With r²SCAN, we obtain for a neutral V(I) center (site 1 of 2) in monoclinic Sr₄GeTeI₂ (space group P2/m, no. 10) (32-atom cell, from the pure elements) a defect formation enthalpy ΔHf of 3.9 eV.